Computed values

## In2GaAlSb4 [Pmm2]
PBE results
formation energy: -0.13 eV/atom

## HgS [P63mc]
PBE results
formation energy: -0.15 eV/atom
experimental value: HgS (phase not stated): formation enthalpy = -58.2 kJ/mol (298 K)